r2SCAN run on amorphous InGaZnO4 (a-InGaZnO4), Zn atom (neighbours O at 1.96, 2.00 and 2.03 Å; H at 1.57 Å; nearest metal Zn at 2.72 Å; 1.57 Å from the defect) at an O vacancy holding one H (charge +1; as H on metal; the missing O was bonded to 1 In, 1 Ga and 2 Zn; nearest metals Ga at 2.0 Å, Zn at 2.2 Å, Zn at 2.4 Å, In at 3.0 Å and Ga at 3.1 Å) (remark: not checked against measurements; a learned potential made the glass; without the cell's charged background, about 0.2 eV higher per unit of positive charge; with the core hole its sign may differ) finished: ΔE_B(Zn 1s, initial state) with respect to the pristine-film Zn average = 0.47 eV, initial-state Zn 1s core-level shift (CLS) from the same atom's binding energy in the pristine structure = 0.02 eV